Simulation summary

AgAl6CuW4 (space group C2/m) | HSE06 | mean density of states in a window of roughly ±0.4 eV centred on E_F: 0.310 states/eV per atom | G_VRH: 60.34 GPa | Young's modulus (Voigt–Reuss–Hill average): 160.6 GPa | isotropic Poisson ratio (VRH): 0.331 | longitudinal sound velocity v_l (polycrystalline): 4.921 km/s | transverse elastic wave velocity in the polycrystal: 2.473 km/s
SrMgAg2Si2 (space group C2/m) | r2SCAN | mean density of states in a window of roughly ±0.4 eV centred on E_F: 0.380 states/eV per atom
Mo3Se2Te6Ti (space group P3m1), under uniaxial strain of -1% in the [1-100] direction | rVV10 | mean density of states in a window of roughly ±0.4 eV centred on E_F: 0.345 states/eV per atom | energy relative to the unstrained structure: 0.800 meV per atom | σ_uniaxial (tensile > 0): -0.968 GPa
Al3Au5PdZr3 (space group Imm2) | HSE03 | mean density of states in a window of roughly ±0.4 eV centred on E_F: 0.254 states/eV per atom
Hf2GaN (space group Cm) | r2SCAN+SOC | mean density of states in a window of roughly ±0.4 eV centred on E_F: 0.324 states/eV per atom
Ag2Au2BaCa (space group C2/m) | vdW-DF-cx | mean density of states in a window of roughly ±0.4 eV centred on E_F: 0.358 states/eV per atom
CoIr2V3 (space group C2/m) | LDA | mean density of states in a window of roughly ±0.4 eV centred on E_F: 1.149 states/eV per atom
CaGe2Ru2Sr (space group P4mm) | rev-vdW-DF2 | mean density of states in a window of roughly ±0.4 eV centred on E_F: 0.479 states/eV per atom
B2 PtSc | revTPSS | mean density of states in a window of roughly ±0.4 eV centred on E_F: 0.625 states/eV per atom
B8HfV3 (space group P6/mmm) | r2SCAN | mean density of states in a window of roughly ±0.4 eV centred on E_F: 0.333 states/eV per atom
Hf3ZrAu4Al4 (space group Imm2) | HSE06 (remark: doubtful: the cells may differ in a second way, such as a distortion that only some of them made, so their differences needn't come from the stated change) | mean density of states in a window of roughly ±0.4 eV centred on E_F: 0.225 states/eV per atom
PdV (space group P4/nmm) | r2SCAN+rVV10 | mean density of states in a window of roughly ±0.4 eV centred on E_F: 0.939 states/eV per atom
MnPt (space group P4/mmm), biaxially strained by +2.25% in the (110) plane | optB88-vdW | mean density of states in a window of roughly ±0.4 eV centred on E_F: 0.586 states/eV per atom | largest single-site spin moment (m_max): 3.581 μB | energy relative to the unstrained structure: 11.27 meV per atom | ⟨σ_∥⟩ (tension positive): 5.293 GPa; vs experiment: unstrained MnPt (P4/mmm): ordered moment = 4.3 μB (for Mn, atomically ordered)
Cd2Gd2Ge4NiPt (space group C222) | PBEsol+SOC | mean density of states in a window of roughly ±0.4 eV centred on E_F: 0.667 states/eV per atom | largest single-site spin moment (m_max): 6.718 μB | largest orbital moment magnitude on any atom: 0.120 μB
TiV5 (space group P2/m) | BEEF-vdW | mean density of states in a window of roughly ±0.4 eV centred on E_F: 1.733 states/eV per atom
Ag2BaSb4 (space group Fddd) | LDA | mean density of states in a window of roughly ±0.4 eV centred on E_F: 0.261 states/eV per atom
NRe3 (space group P-6m2) | PBEsol | mean density of states in a window of roughly ±0.4 eV centred on E_F: 0.428 states/eV per atom
CaO6RuSr2 (space group I4/m) | r2SCAN | mean density of states in a window of roughly ±0.4 eV centred on E_F: 0.282 states/eV per atom | spin polarization near the Fermi level: 97.41 % | highest zone-center phonon frequency of the computed cell: 753.1 cm^-1 | largest single-site spin moment (m_max): 1.207 μB
Al2Sc (space group P63/mmc) | PBEsol | mean density of states in a window of roughly ±0.4 eV centred on E_F: 0.602 states/eV per atom
La3O12Si2Y2 (space group C2/m) | r2SCAN | mean density of states in a window of roughly ±0.4 eV centred on E_F: 0.544 states/eV per atom | highest zone-center phonon frequency of the computed cell: 705.0 cm^-1
nickel selenide (NiSe) (space group Fm-3m) | PBEsol | mean density of states in a window of roughly ±0.4 eV centred on E_F: 0.754 states/eV per atom | highest zone-center phonon frequency of the computed cell: 181.8 cm^-1
OS8W3 (space group Cmmm), under 2 GPa | PBEsol | mean density of states in a window of roughly ±0.4 eV centred on E_F: 0.510 states/eV per atom
Pt5Se6Te4 (space group P3m1), at 0.5 GPa | optB88-vdW | mean density of states in a window of roughly ±0.4 eV centred on E_F: 0.334 states/eV per atom
Ag2Pt3 (space group C2/m) | PBEsol | mean density of states in a window of roughly ±0.4 eV centred on E_F: 0.806 states/eV per atom